We ran r2SCAN on SrLaIn$_{2}$ (P2$_{1}$/m) and found that its enthalpy of formation is -0.60 eV/atom. We ran r2SCAN+rVV10 on Ba$_{2}$Ag$_{3}$ZnBi$_{4}$ (P-4m2) and found that its V$_{zz}$ at the Ba nucleus is 2.31 ×10²¹ V/m², its Ba quadrupolar asymmetry parameter η$_{Q}$ is 0.57, its absolute value of eQV_zz/h at the barium nucleus is 13.2 MHz, its highest NQR transition frequency for Ba is 6.93 MHz, its V$_{zz}$ at the Zn nucleus is -0.92 ×10²¹ V/m² and its Zn quadrupolar asymmetry parameter η$_{Q}$ is 0.00.